We ran r2SCAN on Cd4Pd in Im-3m and found that its computed band-gap energy is 0.00 eV. When ORb6Se2 in Fm-3m is calculated with HSE06+D3, the computed band-gap energy is 2.65 eV. When B2CsF8Rb in R-3m is calculated with HSE06, the computed band-gap energy is 10.09 eV. When Li2HgSnTe4 in I-4 is calculated with DD-RSH-CAM with spin-orbit coupling, the computed band-gap energy is 1.86 eV. We ran r2SCAN on LiMgPt in P-6m2 and found that its computed band-gap energy is 0.00 eV. We ran HSE06 on LaP2Se6Tl in P21/c and found that its computed band-gap energy is 2.58 eV. When CaLi2S4Sn in I-42m is calculated with TASK, the computed band-gap energy is 3.50 eV. When HfReTi in I4mm is calculated with r2SCAN, the computed band-gap energy is 0.00 eV. When PbGe3S4 in Pm is calculated with HSE06 with spin-orbit coupling, the computed band-gap energy is 1.03 eV. When titanium monohydride (TiH) in P63/mmc is calculated with r2SCAN, the computed band-gap energy is 0.00 eV. When Ga2O5Si in P-1 is calculated with PBE0, the computed band-gap energy is 6.36 eV. We ran PBE0 on Cr2F15Li9 in Cm and found that its computed band-gap energy is 6.68 eV. We ran HSE06 on AsAu3Se3 in R3c and found that its computed band-gap energy is 1.56 eV. When BBeBiH2O5 in P1 is calculated with HSE06, the computed band-gap energy is 5.43 eV. We ran HSE06 on CaGeO5Zr in P-1 and found that its computed band-gap energy is 5.67 eV. We ran DD-r²SCANH with spin-orbit coupling on KNaO2Zn in C2/m and found that its computed band-gap energy is 5.02 eV.